DFT results

LAK predicts that a sheet of GeBiSbTe4 in R3m, No. 160 (2 layers thick) (remark: doubtful) has an electron affinity of 4.01 eV. PBE predicts that GaAlAs2 (010) in Cm, No. 8 (10.0-Å-thick slab) has an electron affinity of 3.88 eV. revTPSS predicts that Ba2ZnO3 (001) in C2/c, No. 15 (12.4-Å-thick slab) has an electron affinity of 1.48 eV. PBEsol gives MgCd2Zn2Te5 (010) in Imm2, No. 44 (8.9-Å-thick slab) an electron affinity of 3.65 eV. LDA predicts that rock-salt germanium(II) telluride (100) (6.0-Å-thick slab) has an electron affinity of 3.62 eV. Experiment gives GeTe (R3m) an electron affinity of 4.2 eV (2e+20 carriers per cm³, from Al-Al2O3-GeTe junction, tunnelling). LDA predicts that a sheet of MgZnCl4 in C2/m (2 layers) has an electron affinity of 3.85 eV. PBE gives Ag2Tl2AsCl (100) in Pmn21, No. 31 (4.6-Å-thick slab) an electron affinity of 3.33 eV. PBEsol gives the (11-20) surface of Cd5S3SeTe in R3m (4.2 Å film) an electron affinity of 3.74 eV. PBE predicts that a sheet of Sn3S4Se2 in C2/m, No. 12 (1-layer-thick film) has an electron affinity of 5.17 eV. PBE predicts that wurtzite aluminium antimonide (10-10) (11.4-Å-thick slab) has an electron affinity of 3.81 eV. When AlSb (zincblende, F-43m) is measured, the electron affinity is 3.65 eV. HSE06 gives a (110) film of calcium monotelluride (CaTe) (≈9 Å thick, Ca → Mg substitution at the outermost Ca sites) an electron affinity of 3.96 eV. LAK gives Mg2CdZnS4 (11-20) in R-3m, No. 166 (9.2-Å-thick slab) an electron affinity of 3.97 eV. MS2 gives GaAl2P3 (11-20) in P3m1, No. 156 (5.8-Å-thick slab) an electron affinity of 5.14 eV. PBE gives MgCdSe2 (11-20) in P3m1, No. 156 (4.3-Å-thick slab) an electron affinity of 3.59 eV. r2SCAN predicts that a sheet of Zr3HfSe8 (remark: doubtful) has an electron affinity of 4.94 eV. PBE gives rutile germanium oxide (110) (15.6-Å-thick slab) an electron affinity of 6.11 eV. HSE06@PBE gives PbCdSSe (11-20) in R3m, No. 160 (6.2-Å-thick slab) an electron affinity of 2.97 eV. PBE gives a sheet of Hf3SeS5 in P31m (1 layer) an electron affinity of 5.17 eV. PBE predicts that a sheet of BiSbSeTe2 has an electron affinity of 4.51 eV. PBEsol predicts that B4 magnesium monoxide (11-20) (8.3-Å-thick slab) has an electron affinity of 2.52 eV. When MgO (Fm-3m) is measured, the electron affinity is 1 eV. PBEsol gives a (110) slab of lithium selenogallate (LiGaSe2) in I-42d, No. 122 (4.2-Å-thick slab) an electron affinity of 3.51 eV. PBE gives polar orthorhombic zirconium oxide (100) (5.3-Å-thick slab) an electron affinity of 3.58 eV. Measurements on ZrO2 (phase not stated) find an electron affinity of 2.4 eV. HSE06 gives rock-salt lead monoselenide (110) in Fm-3m, No. 225 (13.2-Å-thick slab) an electron affinity of 3.58 eV. Measurements on PbSe (Fm-3m) find an electron affinity of 4.2 eV. HSE06 predicts that SrCaSTe (11-20) in R3m, No. 160 (11.0-Å-thick slab) has an electron affinity of 2.27 eV.